Computed values

At the r2SCAN+rVV10 level, Rb2HgZrCl6 [R-3] shows a band centre from the valence band top (filled shells, Cl 3p) of -2.73 eV.

According to r2SCAN+rVV10, Y6Si2Te3S [C2/m] has a bulk modulus of 72 GPa.

According to r²SCAN, Y4N3 [Pm-3m] has a mean Bader charge (Y) of 1.65 e and a mean Bader charge (N) of -2.02 e.

At the r²SCAN level, CaB12C2 [Imma] shows an electrons per atom (filled shells, B 2p) of 2.4, an electrons per atom (filled shells, C 2p) of 3.2 and a band centre from the valence band top (filled shells, C 2p) of -3.56 eV.

At the r²SCAN level, Y3Cu4Ga4 [Immm] shows a formation energy of -0.50 eV/atom.

According to r2SCAN+rVV10, LiTlHg2I6 [R-3] has a volume of 39.7 Å³/atom.

According to r2SCAN+rVV10, LiSnAsF6 [P3] has an electrons per atom (filled shells, Sn 5s) of 1.7, a band centre from the valence band top (filled shells, Sn 5s) of -2.46 eV, an electrons per atom (filled shells, Sn 5p) of 0.8, a band centre from the valence band top (filled shells, Sn 5p) of -2.92 eV, an electrons per atom (filled shells, As 4s) of 1.6 and a band centre from the valence band top (filled shells, As 4s) of -7.66 eV.

At the r²SCAN level, Sr2Pd4PtSb3 [P-4m2] shows a states at the Fermi level per eV per atom of its element (Sr 4d) of 0.35, a states at the Fermi level per eV per atom of its element (Pd 4d) of 0.37, a states at the Fermi level per eV per atom of its element (Pt 5d) of 0.63, a states at the Fermi level per eV per atom of its element (Sb 5s) of 0.044 and a states at the Fermi level per eV per atom of its element (Sb 5p) of 0.61.